Within PBEsol, InK$_{5}$O$_{4}$ (#10) is found to have a V/N of 22.9 Å³/atom.
Within r2SCAN0, Cu$_{2}$SSe$_{3}$SnZn (#8) is found to have a V/N of 22.2 Å³/atom.
Within HSE06, BaGaLiPd (#160) (in the BaPdCuGa lattice) is found to have a theoretical band gap of 0.00 eV.
Te3SeO8 (C2) (at 8 GPa) was studied in MN15-L, where its theoretical direct gap E$_{g}$,dir equals 3.789 eV.